r²SCAN+U predicts that Li4CoFe3(PO4)4 (Pm) has a mean spins with what they induce (Co) of 3 μB.
r2SCAN predicts that Zr2MnIr (P4/mmm) (remark: With all its spins parallel, the crystal lies 4.1 meV per spin above this order in r2SCAN, which is far less than in the model. So its spins don't follow the model, and none of these values can be relied on) has a mean spins with what they induce (Mn) of 2.06 μB.
r2SCAN gives Ag2MnSiS4 (I-42m) a mean spins with what they induce (Mn) of 5 μB.
r²SCAN+U predicts that double perovskite Ca2CrTaO6 has a mean spins with what they induce (Cr) of 3 μB.
r2SCAN gives Cu2ZnO3 (Pmmn) a mean spins with what they induce (Cu) of 0.76 μB.
r2SCAN predicts that Zr2WCo3 (R-3m) has a mean spins with what they induce (Co) of 1.05 μB.
r2SCAN gives BaLaAu2Sn2 (P-3m1) a mean spins with what they induce (Ba) of 0.11 μB, a mean spins with what they induce (La) of 0.07 μB and a mean spins with what they induce (Sn) of 0.20 μB.
r²SCAN+U predicts that VO2 (Pnma) has a mean spins with what they induce (V) of 1 μB.
r2SCAN predicts that FeMo2S4 (C2/c) has a mean spins with what they induce (Fe) of 3.8 μB.
r2SCAN predicts that TiCoSi (P-62m) has a mean spins with what they induce (Co) of 0.74 μB.
r2SCAN gives TmCoSi (Pnma) (remark: With all its spins parallel, the crystal lies 23 meV per spin above this order in r2SCAN, which is far less than in the model. So its spins don't follow the model, and none of these values can be relied on) a mean spins with what they induce (Co) of 0.66 μB.
r2SCAN gives WFeP (Pnma) a mean spins with what they induce (W) of 0.28 μB.
r²SCAN+U predicts that NaTiF4 (Pbcn) has a mean spins with what they induce (Ti) of 1 μB.
r2SCAN gives Fr2LiMnH6 (P-3m1) a mean spins with what they induce (Mn) of 2 μB.
r2SCAN predicts that PdHfF6 (R-3) has a mean spins with what they induce (Pd) of 2 μB.
r2SCAN predicts that Na2PaMoO6 (C2/m) has a mean spins with what they induce (Mo) of 1 μB.
r2SCAN gives Ra3Os2O9 (R-3m) (remark: With all its spins parallel, the crystal lies 101 meV per spin above this order in r2SCAN, which is far more than in the model. So its spins don't follow the model, and none of these values can be relied on) a mean spins with what they induce (Os) of 1.55 μB.
r²SCAN+U predicts that InAlCrF6 (C2) has a mean spins with what they induce (Cr) of 4 μB.
r²SCAN+U predicts that Cu3MnO6 (P21/c) has a mean spins with what they induce (Mn) of 3 μB.
r²SCAN+U gives In2VF4 (I4/mmm) a mean spins with what they induce (V) of 3 μB.
r²SCAN+U predicts that RbMnCl2F (P4/mmm) has a mean spins with what they induce (Mn) of 5 μB.
r2SCAN predicts that Sc4FeIr3 (I4/mmm) has a mean spins with what they induce (Fe) of 1.54 μB.
r²SCAN+U predicts that Bi2CuTiO6 (P21/c) has a mean spins with what they induce (Cu) of 1 μB.
r2SCAN gives RbPtF6 (P-1) a mean spins with what they induce (Pt) of 1 μB.
r²SCAN+U+rVV10 gives Rb3Cd2NiCl9 (P-3m1) a mean spins with what they induce (Ni) of 2 μB.
r²SCAN+U gives MnSnMoO6 (P42nm) a mean spins with what they induce (Mn) of 4 μB and a mean spins with what they induce (Mo) of 1 μB.
r²SCAN+rVV10 gives Na3GdI2Br4 (C2) a mean spins with what they induce (Gd) of 7 μB.
r2SCAN predicts that LaInIrO6 (P-31c) has a mean spins with what they induce (Ir) of 2.83 μB.
r2SCAN gives Sr2CoZnN (P4/mmm) a mean spins with what they induce (Co) of 0.89 μB.
r2SCAN gives Ba2NiPtO6 (Fm-3m) a mean spins with what they induce (Ni) of 2.05 μB and a mean spins with what they induce (Pt) of 1.94 μB.
r²SCAN+U predicts that TiV2O6 (C2/m) has a mean spins with what they induce (V) of 1 μB.
r²SCAN+U gives Ca3NiMnO6 (R-3c) a mean spins with what they induce (Ni) of 2 μB and a mean spins with what they induce (Mn) of 3 μB.